DFT results

Within HSE06 (relaxed in HSE06), an O vacancy holding one H in amorphous In-Hf oxide (In:Hf = 5:1) (mean over sites) (remark: a learned potential made the glass; not checked against measurements; leaves out levels buried in the valence band, so may be too shallow; some of its traps are shallow in r2SCAN, and may ionise in a larger cell) is found to have a filled Kohn-Sham defect level relative to the conduction band minimum, charge -1 of -0.85 eV.
O-vacancy defect in a-In-Hf-Zn-O of metal composition In:Hf:Zn = 3:1:2 (atomic) (mean value over the sites) was studied in HSE06 (relaxed in HSE06) (remark: a learned potential made the glass; probably too shallow; leaves out levels buried in the valence band, so may be too shallow; some of its traps are shallow in r2SCAN, and may ionise in a larger cell), where its filled Kohn-Sham defect level relative to the conduction band minimum, charge 0 equals -1.46 eV.
Within DFT-HSE06, O vacancy in amorphous Sn–Zn–O with a cation ratio Sn:Zn of 2:1 (4 sites averaged, 2 Sn and 1 Zn around the O site) (remark: a learned potential made the glass; probably too shallow; leaves out levels buried in the valence band; some of its traps are shallow in r2SCAN, and may ionise in a larger cell) is found to have a filled Kohn-Sham defect level relative to the conduction band minimum, charge 0 of -1.20 eV.